DFT results

Crystal & Space group & Case & Method & Result \\
\hline
Cu3NbS4 & P-43m & on the lattice of Cu3VS4 & MVS & harmonic mean of the directional hole effective masses 0.776 m_0 \\
Zr$_{6}$FeCd$_{5}$ intermetallic & Immm & - & GGA-PBEsol & D(E) averaged from about 0.4 eV below to about 0.4 eV above E$_{F}$ 0.796 states/eV per atom \\